{"formula": "SiO2(101) (α-cristobalite, 4.9 single silanols/nm²)", "case": "band of the O-H stretch of weakly hydrogen-bonded OH bonded to Si (the lower in wavenumber of 2 such; one mode per cell) at the reacting site after the step O-Ru(C5H5)* + HCOOH → O-Ru(O2CH)* + CpH (earlier: RuCp2 binds at O-H and loses Cp as CpH), lateral cell size 1.6 nm²", "xc": "DFT (PBEsol)", "remark": "not checked against measurements; the product may have lower forms", "infrared intensity (per cell, field normal to the surface) [km/mol]": 0.0}
{"formula": "bare (111)-oriented Ir", "case": "band of the symmetric Ru-C stretch of CH bonded to two C and Ru (one mode per cell) at the reacting site after the step Ru(EtCp)2 → C14H17Ru* + H* (Ru(EtCp)2 dissociates at a C-H bond of an ethyl's CH3), lateral cell size 1.0 nm²", "xc": "r2SCAN+rVV10", "remark": "not checked against measurements; the product may have lower forms", "infrared intensity (per cell, field normal to the surface) [km/mol]": 9.1}
{"formula": "hydroxylated (0001) surface of α-Al2O3 at a bridging OH coverage of 15.3 nm⁻²", "case": "band of the rock of CH2 bonded to C and Ru (mixed with the twist of CH2 bonded to C and Ru; the 2nd highest in wavenumber of 3 such; one mode per cell) at the reacting site after the step Ru(dmbd)(CO)3 → Ru(dmbd)(CO)2* + CO (dmbd = 2,3-dimethylbutadiene), lateral cell size 1.4 nm²", "xc": "DFT (PBEsol)", "remark": "not checked against measurements; the product may have lower forms", "infrared intensity (per cell, field normal to the surface) [km/mol]": 0.7}
{"formula": "β-Si3N4(0001) covered with NH2 (6.0 nm⁻²) and NH (6.0 nm⁻²)", "case": "band of the N-H stretch of NH bonded to two Si (one mode per cell) at the reacting site after the step N-H* + HfI4 → N-HfI3* + HI, lateral cell size 1.5 nm²", "xc": "r2SCAN+rVV10", "remark": "not checked against measurements; the product may have lower forms", "infrared intensity (per cell, field normal to the surface) [km/mol]": 4.1}